* YSF (Pnma): r2SCAN minimum yttrium–fluorine bond distance d_min 2.28 Å, minimum yttrium–sulfur bond distance d_min 2.70 Å
* trigonal GdH₃: r2SCAN shifted to the HSE06 gap n(0) 2.59, high-frequency relative permittivity 6.72, index of refraction n for 589 nm light 3.01, Δn (long-wavelength limit) 0.082, birefringence value (Δn) at λ = 589 nm 0.099, energy at which direct absorption first reaches 1 per micrometre 2.13 eV
* triclinic AuBr₆CuRb (P1, No. 1): r2SCAN+U+rVV10 ΔE_f -0.65 eV/atom
* KPbCoBr5 (C2/c): HSE06 theoretical band-gap energy 3.43 eV
* InAlSe3 (Cmc21): r2SCAN+rVV10 shifted to the HSE06 gap n(0) 2.63, high-frequency relative permittivity 6.93, index of refraction n for 589 nm light 2.95, Δn (long-wavelength limit) 0.087, birefringence value (Δn) at λ = 589 nm 0.048, energy at which direct absorption first reaches 1 per micrometre 2.22 eV
* tetragonal InNb₂Rh₂Sb (I4̄2d, No. 122): r2SCAN dE_g/dP -0.7 meV/GPa, theoretical derivative of the band gap with respect to ln V 0.11 eV, theoretical logarithmic volume derivative of the minimum direct bandgap 0.11 eV, bulk modulus of elasticity 167 GPa
* monoclinic ordered K₀.₅Na₁.₅ThTe₃ (C2/m, No. 12): r2SCAN+rVV10 average Bader charge of K 0.77 e, average Bader charge of Na 0.86 e, average Bader charge of Th 2.05 e, average Bader charge of Te -1.24 e
* Rb3Li2PdF9 (P-3m1): r2SCAN theoretical band-gap energy 2.30 eV
* orthorhombic Mg₅Rh₆Zr (Cmmm, No. 65): r2SCAN occupation n_4d per Zr atom 3.0, E_F-referenced center of mass of the occupied Zr 4d partial DOS -2.87 eV, occupation n_4d per Rh atom 8.7, E_F-referenced center of mass of the occupied Rh 4d partial DOS -2.06 eV
* HfTiCo2Cu2Al2 (P-4m2): r2SCAN orbital-resolved DOS at E_F for Hf 5d (eV⁻¹ per Hf atom) 0.44, orbital-resolved DOS at E_F for Ti 3d (eV⁻¹ per Ti atom) 0.80, orbital-resolved DOS at E_F for Co 3d (eV⁻¹ per Co atom) 0.34, orbital-resolved DOS at E_F for Cu 3d (eV⁻¹ per Cu atom) 0.15, orbital-resolved DOS at E_F for Al 3p (eV⁻¹ per Al atom) 0.14
* orthorhombic MnNdRbTe₃ (Cmcm, No. 63): r2SCAN+rVV10 M_tot (excl. 4f) 0.00 μB per formula unit
* orthorhombic MgNi₁₀Sc (Pmmm, No. 47): r2SCAN ρλ figure of merit along the worst transport axis 12.5 ×10⁻¹⁶ Ω m², current spin polarization 17 %
* monoclinic C₃H₉NOSi (P2₁/c, No. 14): r2SCAN+rVV10 ΔE_f -0.18 eV/atom
* PdPtAu2 (R3m): r2SCAN orbital-resolved DOS at E_F for Pd 4d (eV⁻¹ per Pd atom) 0.85, orbital-resolved DOS at E_F for Pt 5d (eV⁻¹ per Pt atom) 0.66, orbital-resolved DOS at E_F for Au 5d (eV⁻¹ per Au atom) 0.087
* tetragonal LaPt₂Si₂ (P4/nmm, No. 129): r2SCAN average Bader charge of La 1.63 e, average Bader charge of Pt -1.56 e, average Bader charge of Si 0.74 e
* VWO4 (I41md): HSE06 theoretical band-gap energy 0.92 eV
* Sc6Sb3TeSe2 (C2/m): r2SCAN bare Drude plasma energy 3.91 eV, lowest principal unscreened plasma frequency 3.73 eV, lowest bulk plasmon energy 16.58 eV, solar energy absorption of an opaque layer 59 %, daylight transmission at 10 nm thickness 42 %, width of the photon-energy range with hyperbolic dispersion 0.00 eV
* C18H26CuN4O4S2 (P-1): r2SCAN+rVV10 shifted to the HSE06 gap energy at which direct absorption first reaches 1 per micrometre 4.64 eV, theoretical onset–gap separation (E_onset − E_gap) 0.81 eV, energy at which direct absorption first reaches 10 per micrometre 5.14 eV, direct absorption coefficient at 589 nm 0.00 per μm, maximum theoretical PV efficiency for a 0.5-micrometer-thick absorber (direct absorption only) 0.0 %
* KYCdSe3 (Cmcm): r2SCAN+rVV10 shifted to the HSE06 gap energy at which direct absorption first reaches 1 per micrometre 3.07 eV, theoretical onset–gap separation (E_onset − E_gap) 0.07 eV, energy at which direct absorption first reaches 10 per micrometre 3.49 eV, direct absorption coefficient at 589 nm 0.00 per μm, maximum theoretical PV efficiency for a 0.5-micrometer-thick absorber (direct absorption only) 3.8 %
* cubic Ni₄TiZn (F4̄3m, No. 216): r2SCAN orbital-resolved DOS at E_F for Ti 3d (eV⁻¹ per Ti atom) 0.70, orbital-resolved DOS at E_F for Ni 3d (eV⁻¹ per Ni atom) 0.63, orbital-resolved DOS at E_F for Zn 3d (eV⁻¹ per Zn atom) 0.009
* tetragonal PaSe₄Th₃ (I4/mmm, No. 139): r2SCAN+rVV10 density of states at the Fermi energy 0.86 per eV per atom
* Y2MnO4(AsO4) (I-4m2): r2SCAN+U average Bader charge of Y 2.33 e, average Bader charge of Mn 2.00 e, average Bader charge of As 2.85 e, average Bader charge of O -1.19 e
* tetragonal Mn₃NbV₂ (P4/mmm, No. 123): r2SCAN small-sphere absorption in water over the 400–700 nm range 11 μm²/μm³, small-sphere absorption in water over the 700–1350 nm range 3.3 μm²/μm³
* rhombohedral Er₃S₈ScTl₄ (R3̄m, No. 166): r2SCAN+rVV10 ΔE_f -1.70 eV/atom